formula & space group & system & theory & net magnetic moment change Δμ [μB] \\
\hline
ordered Mg₀.₅Zn₀.₅Se & No. 160 & neutral magnesium-site vacancy (V_Mg), μ_Mg at the Mg-rich limit & r2SCAN+rVV10 & 0.0 \\